Simulation summary

## HfTiV10 (space group C2/m)
SOGGA results
remark: doubtful: the cell and its end members may not have kept one structure
mixing energy relative to TiV₅ and HfV₅ in the Cmmm structure: 3.858 meV atom⁻¹